{"compound": "ordered MgIn4.5Ga0.5", "space_group": "P4/mmm, No. 123", "system": "neutral interstitial Mg, 24-site supercell", "method": "r2SCAN", "maximum change in position of a host atom [Å]": 2.017}
{"compound": "CuBaP2O7", "space_group": "P-1, No. 2", "system": "neutral O-site vacancy (site 2 of 7), 44-site supercell", "method": "HSE06", "maximum change in position of a host atom [Å]": 0.334}
{"compound": "Ga3NAsSb", "space_group": "Cm, No. 8", "system": "neutral Sb on the Ga site (site 1 of 3), 36-site supercell", "method": "r2SCAN", "maximum change in position of a host atom [Å]": 0.304}
{"compound": "CoSrO6At", "space_group": "P312, No. 149", "system": "neutral interstitial O, 27-site supercell", "method": "r2SCAN", "maximum change in position of a host atom [Å]": 0.140}